Calculated properties

Compound & System & Functional & Remark & Result \\
\hline
the gas-phase ligand exchange RuHCl(CO)3 + AlH3 → RuH2(CO)3 + AlH2Cl & - & PBE0-D3(BJ)//ωB97X-D3(BJ) & not checked against measurements & reaction enthalpy at 298 K -72.6 kJ/mol \\
protolytic elimination of HI from SiH$_{2}$I$_{2}$ + HN(CH$_{3}$)$_{2}$ to form SiH$_{2}$IN(CH$_{3}$)$_{2}$ in the gas phase & - & CCSD(T)//ωB97X-D3(BJ) & - & reaction enthalpy at 298 K 2.4 kJ/mol \\
gas-phase Al(CH$_{3}$CH(CH$_{3}$)O)(CH$_{3}$)(OH) + H$_{2}$O → Al(CH$_{3}$CH(CH$_{3}$)O)(OH)$_{2}$ + CH$_{4}$ & - & PW6B95-D3(BJ)//ωB97X-D3(BJ) & - & reaction enthalpy at 298 K -132.4 kJ/mol \\
homogeneous gas reaction in which Ru(CH$_{3}$)$_{2}$Cl$_{2}$ and Al(CH$_{3}$)$_{3}$ swap ligands to yield Ru(CH$_{3}$)$_{3}$Cl and Al(CH$_{3}$)$_{2}$Cl & - & PW6B95-D3(BJ)//ωB97X-D3(BJ) & not checked against measurements & reaction enthalpy at 298 K -80.1 kJ/mol \\
the gas-phase protolysis Ti(NH2)3Br + NH3 → Ti(NH2)4 + HBr & - & PW6B95-D3(BJ)//ωB97X-D3(BJ) & the same calculation in ωB97M-V missed its lab check on transition metals' reaction enthalpies & reaction enthalpy at 298 K 106.5 kJ/mol \\
the gas-phase protolysis ScBr3 + CH3SH → Sc(CH3S)Br2 + HBr & - & PW6B95-D3(BJ)//ωB97X-D3(BJ) & the same calculation in ωB97M-V missed its lab check on transition metals' reaction enthalpies & reaction enthalpy at 298 K 72.5 kJ/mol \\
protolytic elimination of CH$_{3}$OH from Si(OCH$_{3}$)$_{4}$ + HCOOH to form Si(OCH$_{3}$)$_{3}$(OCHO) in the gas phase & - & ωB97M-V//ωB97X-D3(BJ) & - & reaction enthalpy at 298 K 14.8 kJ/mol; Gibbs energy of reaction at 100 °C and 1 bar 12.7 kJ/mol; Gibbs energy of reaction at 200 °C and 1 bar 11.7 kJ/mol; Gibbs energy of reaction at 300 °C and 1 bar 10.6 kJ/mol; Gibbs energy of reaction at 400 °C and 1 bar 9.4 kJ/mol \\
protolytic elimination of HF from MoCl$_{2}$F$_{4}$ + HCl to form MoCl$_{3}$F$_{3}$ in the gas phase & - & ωB97M-V//ωB97X-D3(BJ) & this method missed its lab check on transition metals' reaction enthalpies & reaction enthalpy at 298 K 28.1 kJ/mol; Gibbs energy of reaction at 100 °C and 1 bar 29.1 kJ/mol; Gibbs energy of reaction at 200 °C and 1 bar 29.5 kJ/mol; Gibbs energy of reaction at 300 °C and 1 bar 29.9 kJ/mol; Gibbs energy of reaction at 400 °C and 1 bar 30.3 kJ/mol \\
the gas-phase insertion IrCl(CO)3 + SiF2 → Ir(SiClF2)(CO)3 & - & PW6B95-D3(BJ)//ωB97X-D3(BJ) & the same calculation in ωB97M-V missed its lab check on transition metals' reaction enthalpies & reaction enthalpy at 298 K -211.7 kJ/mol \\
the gas-phase abstraction Sc(Me-amd)Cp2 + OH → Sc(CH3NC(CH2)NCH3)Cp2 + H2O & Me-amd: N,N'-dimethylacetamidinate & PBE0-D3(BJ)//ωB97X-D3(BJ) & the same calculation in ωB97M-V missed its lab check on transition metals' reaction enthalpies & reaction enthalpy at 298 K -90.2 kJ/mol \\
protolytic elimination of HBr from Ti(OH)$_{2}$Br$_{2}$ + H$_{2}$O to form Ti(OH)$_{3}$Br in the gas phase & - & CCSD(T)//ωB97X-D3(BJ) & the same calculation in ωB97M-V missed its lab check on transition metals' reaction enthalpies & reaction enthalpy at 298 K 22.8 kJ/mol \\
homogeneous gas reaction in which TaHCl$_{4}$ and AlH$_{3}$ swap ligands to yield TaH$_{2}$Cl$_{3}$ and AlH$_{2}$Cl & - & PW6B95-D3(BJ)//ωB97X-D3(BJ) & not checked against measurements & reaction enthalpy at 298 K -16.0 kJ/mol \\
the gas-phase ligand exchange TiH2Cl2 + BH3 → TiH3Cl + BH2Cl & - & ωB97M-V//ωB97X-D3(BJ) & not checked against measurements & reaction enthalpy at 298 K 103.1 kJ/mol; Gibbs energy of reaction at 100 °C and 1 bar 99.7 kJ/mol; Gibbs energy of reaction at 200 °C and 1 bar 98.7 kJ/mol; Gibbs energy of reaction at 300 °C and 1 bar 97.6 kJ/mol; Gibbs energy of reaction at 400 °C and 1 bar 96.5 kJ/mol \\
protolytic elimination of CH$_{4}$ from BI$_{2}$CH$_{3}$ + HI to form BI$_{3}$ in the gas phase & - & CCSD(T)//ωB97X-D3(BJ) & - & reaction enthalpy at 298 K -43.3 kJ/mol \\
homogeneous gas reaction in which Ir(CH$_{3}$)F$_{5}$ and Al(CH$_{3}$)$_{3}$ swap ligands to yield Ir(CH$_{3}$)$_{2}$F$_{4}$ and Al(CH$_{3}$)$_{2}$F & - & ωB97M-V//ωB97X-D3(BJ) & not checked against measurements; strong spin-orbit coupling is left out & reaction enthalpy at 298 K -302.1 kJ/mol; Gibbs energy of reaction at 100 °C and 1 bar -301.8 kJ/mol; Gibbs energy of reaction at 200 °C and 1 bar -302.3 kJ/mol; Gibbs energy of reaction at 300 °C and 1 bar -302.9 kJ/mol; Gibbs energy of reaction at 400 °C and 1 bar -303.6 kJ/mol \\
gas-phase protolysis MgCp2 + HCl → MgCpCl + CpH & - & r2SCAN-D4//ωB97X-D3(BJ) & - & reaction enthalpy at 298 K -41.0 kJ/mol \\
gas-phase reaction Hf(CH3)2Cp2 + SiH3OSiOSiH3 → Hf(Si(CH3)(OSiH3)2)(CH3)Cp2 & second reactant: a molecular model of a twofold Si, which is a silylene; surface modeled: silica & r2SCAN-D4//ωB97X-D3(BJ) & not checked against measurements & reaction enthalpy at 298 K -177.8 kJ/mol \\
gas-phase oxidative addition of SiH$_{2}$Cl$_{2}$ to Mo(C$_{6}$H$_{6}$)(CO)$_{2}$ to form Mo(SiH$_{2}$Cl)(C$_{6}$H$_{6}$)Cl(CO)$_{2}$ & - & r2SCAN-D4//ωB97X-D3(BJ) & the same calculation in ωB97M-V missed its lab check on transition metals' reaction enthalpies; the path may end in a higher isomer of the product & reaction enthalpy at 298 K -101.7 kJ/mol \\
gas-phase oxidative addition of NH$_{3}$ to RhH(PF$_{3}$)$_{3}$ to form RhH$_{2}$(NH$_{2}$)(PF$_{3}$)$_{3}$ & - & r2SCAN-D4//ωB97X-D3(BJ) & the same calculation in ωB97M-V missed its lab check on transition metals' reaction enthalpies; a species has a lower, rearranged form; a species is a high-lying triplet, not what would really form & reaction enthalpy at 298 K 229.8 kJ/mol \\
protolytic elimination of HN(CH$_{3}$)$_{2}$ from SiH$_{3}$N(CH$_{3}$)$_{2}$ + HBr to form SiH$_{3}$Br in the gas phase & - & r2SCAN-D4//ωB97X-D3(BJ) & - & reaction enthalpy at 298 K -39.0 kJ/mol \\
gas-phase oxidative addition IrCp + CH3CH2I → Ir(C2H5)CpI & - & ωB97M-V//ωB97X-D3(BJ) & this method missed its lab check on transition metals' reaction enthalpies; strong spin-orbit coupling is left out & reaction enthalpy at 298 K -382.6 kJ/mol; Gibbs energy of reaction at 100 °C and 1 bar -304.6 kJ/mol; Gibbs energy of reaction at 200 °C and 1 bar -283.6 kJ/mol; Gibbs energy of reaction at 300 °C and 1 bar -262.6 kJ/mol; Gibbs energy of reaction at 400 °C and 1 bar -241.9 kJ/mol \\
gas-phase oxidative addition IrCp + NH3 → IrH(NH2)Cp & - & ωB97M-V//ωB97X-D3(BJ) & this method missed its lab check on transition metals' reaction enthalpies; strong spin-orbit coupling is left out & reaction enthalpy at 298 K -289.9 kJ/mol; Gibbs energy of reaction at 100 °C and 1 bar -223.3 kJ/mol; Gibbs energy of reaction at 200 °C and 1 bar -205.5 kJ/mol; Gibbs energy of reaction at 300 °C and 1 bar -187.9 kJ/mol; Gibbs energy of reaction at 400 °C and 1 bar -170.5 kJ/mol \\
the gas-phase ligand exchange Mo((CH3)3CN)2(N(CH3)2)2 + AlH(CH3)2 → MoH((CH3)3CN)2(N(CH3)2) + Al(N(CH3)2)(CH3)2 & - & r2SCAN-D4//ωB97X-D3(BJ) & not checked against measurements & reaction enthalpy at 298 K -36.8 kJ/mol \\
gas-phase oxidative addition Cu(hfac) + CH3CH2I → Cu(C2H5)(hfac)I & hfac: hexafluoroacetylacetonate & ωB97M-V//ωB97X-D3(BJ) & this method missed its lab check on transition metals' reaction enthalpies; a species has a lower, rearranged form & reaction enthalpy at 298 K -39.3 kJ/mol; Gibbs energy of reaction at 100 °C and 1 bar 26.5 kJ/mol; Gibbs energy of reaction at 200 °C and 1 bar 45.2 kJ/mol; Gibbs energy of reaction at 300 °C and 1 bar 63.8 kJ/mol; Gibbs energy of reaction at 400 °C and 1 bar 82.3 kJ/mol \\
protolytic elimination of HCl from Ti(OH)$_{2}$Cl$_{2}$ + H$_{2}$O to form Ti(OH)$_{3}$Cl in the gas phase & - & PW6B95-D3(BJ)//ωB97X-D3(BJ) & the same calculation in ωB97M-V missed its lab check on transition metals' reaction enthalpies & reaction enthalpy at 298 K 22.2 kJ/mol \\
homogeneous gas reaction in which Al(C$_{2}$H$_{5}$)F$_{2}$ and Zn(C$_{2}$H$_{5}$)$_{2}$ swap ligands to yield Al(C$_{2}$H$_{5}$)$_{2}$F and Zn(C$_{2}$H$_{5}$)F & - & PBE0-D3(BJ)//ωB97X-D3(BJ) & not checked against measurements & reaction enthalpy at 298 K 72.8 kJ/mol \\
abstraction reaction RuOF$_{4}$ + GeH$_{3}$ → RuOF$_{3}$ + GeH$_{3}$F in the gas phase & - & PBE0-D3(BJ)//ωB97X-D3(BJ) & the same calculation in ωB97M-V missed its lab check on transition metals' reaction enthalpies & reaction enthalpy at 298 K -238.9 kJ/mol \\
gas-phase oxygen transfer Ir(EtCp)(CO) + N2O → IrO(EtCp)(CO) + N2 & - & ωB97M-V//ωB97X-D3(BJ) & this method missed its lab check on transition metals' reaction enthalpies; strong spin-orbit coupling is left out & reaction enthalpy at 298 K -247.7 kJ/mol; Gibbs energy of reaction at 100 °C and 1 bar -238.7 kJ/mol; Gibbs energy of reaction at 200 °C and 1 bar -236.5 kJ/mol; Gibbs energy of reaction at 300 °C and 1 bar -234.4 kJ/mol; Gibbs energy of reaction at 400 °C and 1 bar -232.3 kJ/mol \\
the gas-phase ligand exchange PtF6 + In(CH3)3 → Pt(CH3)F5 + In(CH3)2F & - & r2SCAN-D4//ωB97X-D3(BJ) & not checked against measurements; a species has a lower, rearranged form; strong spin-orbit coupling is left out; a species is a high-lying triplet, not what would really form & reaction enthalpy at 298 K -197.3 kJ/mol \\
gas-phase protolysis Cu(acac)2 + (CH3)3CNH2 → Cu((CH3)3CNH)(acac) + Hacac & Hacac: acetylacetone (enol), acac: acetylacetonate & PBE0-D3(BJ)//ωB97X-D3(BJ) & the same calculation in ωB97M-V missed its lab check on transition metals' reaction enthalpies & reaction enthalpy at 298 K 86.8 kJ/mol \\
gas-phase protolysis Ti(N(CH3)2)2Cl2 + CH3OH → Ti(N(CH3)2)(CH3O)Cl2 + HN(CH3)2 & - & ωB97M-V//ωB97X-D3(BJ) & this method missed its lab check on transition metals' reaction enthalpies & reaction enthalpy at 298 K -56.4 kJ/mol; Gibbs energy of reaction at 100 °C and 1 bar -59.1 kJ/mol; Gibbs energy of reaction at 200 °C and 1 bar -59.2 kJ/mol; Gibbs energy of reaction at 300 °C and 1 bar -59.2 kJ/mol; Gibbs energy of reaction at 400 °C and 1 bar -59.0 kJ/mol \\
gas-phase oxidative addition Rh(C2H4)Cp + HF → RhH(C2H4)CpF & - & r2SCAN-D4//ωB97X-D3(BJ) & the same calculation in ωB97M-V missed its lab check on transition metals' reaction enthalpies & reaction enthalpy at 298 K -80.3 kJ/mol \\